* CaSn2O5 (Cmcm): r2SCAN bulk/shear modulus ratio 2.93, longitudinal wave velocity 6.32 km/s, shear-wave speed c_s 3.06 km/s, average sound velocity 3.44 km/s, Debye temp. 422 K, minimum lattice thermal conductivity κ_min 1.2 W/(m·K)
* SnC2O4 (C2/c): r²SCAN+rVV10 bulk/shear modulus ratio 2.14, longitudinal wave velocity 3.02 km/s, shear-wave speed c_s 1.62 km/s, average sound velocity 1.81 km/s, Debye temp. 227 K, minimum lattice thermal conductivity κ_min 0.62 W/(m·K)